CoBiVO5 (space group P-1)
functional: DFT (r2SCAN)
maximum local spin moment: 2.680 Bohr magnetons

FeSnP₂O₈ (space group P2₁/m)
functional: DFT (r2SCAN)
maximum local spin moment: 3.680 Bohr magnetons

AgCrSe₂ (space group R3m), +3% biaxial strain in the (11-20) plane
functional: PBE+U
maximum local spin moment: 3.421 Bohr magnetons
expt.: unstrained AgCrSe2 (R3m): ordered moment = 2.7 μB (for Cr, neutron diffraction)

CrGeTe₃, freestanding sheet, +1.2% biaxial strain in its plane
functional: DFT (PBE)
maximum local spin moment: 2.989 Bohr magnetons

TaW₂ReSe₈ (space group Pmm2), +1.6% uniaxial strain along [001], other dimensions held
functional: DFT (PBE)
remark: doubtful
maximum local spin moment: 0.000 Bohr magnetons

NaLiFeF5 (space group P-1)
functional: DFT (r2SCAN)
maximum local spin moment: 4.280 Bohr magnetons

BaCrS2 (space group P4/nmm)
functional: DFT (PBEsol)
maximum local spin moment: 3.068 Bohr magnetons

HgMnTe₂ (space group Cm), on the lattice of CdMnTe2
functional: DFT (PBE)
maximum local spin moment: 4.636 Bohr magnetons